Computed values

crystal  symmetry  theory  remark  heat of formation [eV/atom]
Bi3SbIn4O12  Pm  DFT-HSE06  -  -1.31
TaNbRu  Fmmm  TM  doubtful: it includes the strain energy of another functional's geometry  -0.06
In4Al2PAs5  P3m1  PET-OMAD-S (machine-learned potential)  -  -0.25
InAl7N5AsP2  Pm  DFT (LDA)  -  -0.85
TaIr  I41/amd  r2SCAN-L  -  -0.52
ordered In0.75Al0.25As0.5P0.5  Fmm2  DFT-PBEsol  -  -0.27
CoPdGe2Si2  R-3m  DFT-r2SCAN  -  -0.19
VGaO2  R-3m  r2SCAN+D3(BJ)  doubtful: the cells may be in different spin or electronic states, so their differences needn't come from the stated change  -1.89